a-Al2O3 (7.2 OH/nm²), reaction BuNH2 → C4H10N* + H* (by N-H scission; BuNH2 = butylamine), lateral cell area 1.11 nm², under 10 Pa of gas | transition-state theory on r²SCAN+rVV10 (remark: this method missed its lab check on sticking probabilities; one patch of a glass that a learned potential made; the product can fall back, so it assumes a further step that takes 1 s; the slab has a lower form; with estimated vibrations) | log10 of the net rate per site in s⁻¹ at 150 °C, ignoring competing reactions: -15.1 | log10 of the net rate per site in s⁻¹ at 250 °C, ignoring competing reactions: -12.3 | log10 of the net rate per site in s⁻¹ at 350 °C, ignoring competing reactions: -11.8 | log10 of the net rate per site in s⁻¹ at 450 °C, ignoring competing reactions: -12.2
AlAs, Hf-on-Al substitution, [defect] = 1×10²⁰ cm⁻³, q = +1, ignoring scattering from mobile carriers | r²SCAN + T-matrix and Boltzmann transport (remark: this method missed its lab check on dopants that give free carriers; the defect's scattering is probably a little low) | lattice thermal conductivity reduction at 300 K: 72 % | added lattice thermal resistivity Δ(1/κ_L) at 300 K: 26 m K/kW
(001) surface of SnF4, ligand transfer F* + Al(CH3)3 → CH3* + AlF(CH3)2, which hands CH3 to a top Sn atom (originally bonded to 6 F), 1.65 nm² slab cell | RPBE//r²SCAN+rVV10 (remark: r2SCAN+rVV10 missed its lab check on barriers; a higher saddle may lie on the way; a lower path may exist) | E_TS relative to the separated reactants: 0.83 eV | reverse activation energy from the adsorbed products: 2.84 eV | effective activation energy E_a,eff (largest uphill climb from any state to a later one, desorption included): 0.83 eV
bare tungsten(110), inhibitor layer of isopropanol (bound by iPrOH → C3H7O* + ½ H2), in-plane cell area 1.48 nm² | RPBE//r²SCAN+rVV10 (remark: r2SCAN+rVV10 missed its lab check on layers' densities and losses) | mean reaction energy of the molecules added between 0 and 0.7 per nm²: -0.70 eV | mean reaction energy of the molecules added between 0.7 and 1.3 per nm²: -0.69 eV | mean reaction energy of the molecules added between 1.3 and 2 per nm²: -0.63 eV | mean reaction energy of the molecules added between 2 and 2.7 per nm²: -0.47 eV | mean reaction energy of the molecules added between 2.7 and 3.4 per nm²: -0.13 eV | mean reaction energy of the molecules added between 3.4 and 4 per nm²: 0.63 eV